DFT results

CaGe in Pnma, No. 62 (spin-orbit: if heavy) was studied in anisotropic Eliashberg theory in r2SCAN, where its anisotropic Eliashberg Tc (r2SCAN, with any spin-orbit correction) equals 0.0 K.
La2Y in I4/mmm, No. 139 (spin-orbit: if heavy) was studied in anisotropic Eliashberg theory in r2SCAN (remark: relaxed again to a volume 9% larger than its try's), where its anisotropic Eliashberg Tc (r2SCAN, with any spin-orbit correction) equals 11.9 K.
Y3Ni2B2N3 in I4/mmm (spin-orbit: if heavy) was studied in anisotropic Eliashberg theory in r2SCAN, where its anisotropic Eliashberg Tc (r2SCAN, with any spin-orbit correction) equals 1.6 K.
Br2C3Nb4 in P-3m1, No. 164 (spin-orbit: if heavy) was studied in anisotropic Eliashberg theory in r2SCAN, where its anisotropic Eliashberg Tc (r2SCAN, with any spin-orbit correction) equals 5.4 K.
Sc3Tc16ZnZr4 in P3m1, No. 156 was studied in anisotropic Eliashberg theory in r2SCAN, where its anisotropic Eliashberg Tc (r2SCAN, with any spin-orbit correction) equals 15.6 K.
N3Ti3V in Cm, No. 8 (spin-orbit: if heavy) was studied in anisotropic Eliashberg theory in r2SCAN, where its anisotropic Eliashberg Tc (r2SCAN, with any spin-orbit correction) equals 0.8 K.
Within anisotropic Eliashberg theory in r2SCAN, LiMg6B2 in P3m1 (spin-orbit: if heavy) is found to have an anisotropic Eliashberg Tc (r2SCAN, with any spin-orbit correction) of 55.4 K.
Within anisotropic Eliashberg theory in r2SCAN, Sc2Rh6B in Fm-3m is found to have an anisotropic Eliashberg Tc (r2SCAN, with any spin-orbit correction) of 0.0 K.
Within anisotropic Eliashberg theory in r2SCAN, O2S2Sc3 in R-3m, No. 166 (spin-orbit: if heavy) is found to have an anisotropic Eliashberg Tc (r2SCAN, with any spin-orbit correction) of 27.6 K.
AgBe3Cu5Li in P4mm, No. 99 (spin-orbit: if heavy) was studied in anisotropic Eliashberg theory in r2SCAN, where its anisotropic Eliashberg Tc (r2SCAN, with any spin-orbit correction) equals 0.0 K.
Si3B11 in Cm (spin-orbit: if heavy) was studied in anisotropic Eliashberg theory in r2SCAN, where its anisotropic Eliashberg Tc (r2SCAN, with any spin-orbit correction) equals 6.3 K.
Within anisotropic Eliashberg theory in r2SCAN, B5CMg3 in P-62m, No. 189 is found to have an anisotropic Eliashberg Tc (r2SCAN, with any spin-orbit correction) of 25.1 K.
Within anisotropic Eliashberg theory in r2SCAN, B12Li in I-42m, No. 121 (spin-orbit: if heavy) is found to have an anisotropic Eliashberg Tc (r2SCAN, with any spin-orbit correction) of 53.7 K.
Mo4Si3Tc in I4/mcm, No. 140 (spin-orbit: if heavy) was studied in anisotropic Eliashberg theory in r2SCAN, where its anisotropic Eliashberg Tc (r2SCAN, with any spin-orbit correction) equals 6.3 K.
Within anisotropic Eliashberg theory in r2SCAN, B2 LaMg in Pm-3m (spin-orbit: if heavy) is found to have an anisotropic Eliashberg Tc (r2SCAN, with any spin-orbit correction) of 1.8 K.
B3BeCo in Pmn2_1, No. 31 (spin-orbit: if heavy) was studied in anisotropic Eliashberg theory in r2SCAN, where its anisotropic Eliashberg Tc (r2SCAN, with any spin-orbit correction) equals 29.3 K.